Calculated properties

r2SCAN gives LaPd2Au4 (I4/mmm) a σ_abs/V for a small spherical nanoparticle in water at λ = 400–700 nm of 19 μm²/μm³ and a σ_abs/V for a small spherical nanoparticle in water at λ = 700–1350 nm of 4.5 μm²/μm³.